{"formula": "SnSi3CGe3", "sg": "Cm, monoclinic", "case": "uniaxially strained by +1% along [100]", "xc": "GFN1-xTB (tight binding)", "remark": "doubtful: the gap is so narrow that the bands may be crossed or inverted", "theoretical smallest valence-to-conduction band gap at the same k-point [eV]": 0.302}
{"formula": "pyrophanite (manganese titanate)", "case": "uniaxially strained by -1% along [0001]", "xc": "SCAN", "theoretical smallest valence-to-conduction band gap at the same k-point [eV]": 1.752}
{"formula": "ZrMoTeO8", "sg": "P3m1", "xc": "HSE06@PBE", "theoretical smallest valence-to-conduction band gap at the same k-point [eV]": 4.972}
{"formula": "ordered CdS0.5Se0.5", "sg": "Cm, monoclinic", "xc": "GGA-PBEsol", "theoretical smallest valence-to-conduction band gap at the same k-point [eV]": 0.730}